compound; system; theory; remark; log₁₀(k/s⁻¹) for barrier crossing at 100 °C; log₁₀(k/s⁻¹) for barrier crossing at 200 °C; log₁₀(k/s⁻¹) for barrier crossing at 300 °C; log₁₀(k/s⁻¹) for barrier crossing at 400 °C
a-SiO2 surface with an areal OH density of 4.1 × 10¹⁴ cm⁻²; "reaction O-H* + O-GeBr3* → (O)2GeBr2* + HBr (later ligand exchange; following O-H* + GeBr4 → O-GeBr3* + HBr; the grafted Ge is bonded to one O of the surface), 1.45 nm² supercell"; transition-state theory on r²SCAN+rVV10; "this method missed its lab check on barriers; one patch of a glass that a learned potential made"; -1.9; 1.0; 2.9; 4.2